First-principles data

When amorphous Sn65In26Al9 oxide is calculated with r2SCAN+rVV10 (remark: a learned potential made the glass; this method failed its lab check; its conductivities tend to be low), the Allen-Feldman thermal conductivity at 300 K is 0.784 W m-1 K-1 and the 300 K thermal diffusivity is 0.320 mm²/s.